DFT (r2SCAN) predicts that Pt3Bi2S2 in I2_13 has a reflectance (450 nm) of 45 %, a reflectance (550 nm) of 49 %, a reflectance (633 nm) of 48 % and a reflectance (650 nm) of 48 %.
DFT (r2SCAN) gives MgIrZnSi in P6_3mc a reflectance (450 nm) of 50 %, a reflectance (550 nm) of 45 %, a reflectance (633 nm) of 46 % and a reflectance (650 nm) of 45 %.
DFT (r2SCAN) gives C15 HfCo2 a reflectance (450 nm) of 58 %, a reflectance (550 nm) of 60 %, a reflectance (633 nm) of 64 % and a reflectance (650 nm) of 63 %.
DFT (r2SCAN) gives SrPtIn in P-62m a reflectance (450 nm) of 38 %, a reflectance (550 nm) of 54 %, a reflectance (633 nm) of 57 % and a reflectance (650 nm) of 58 %.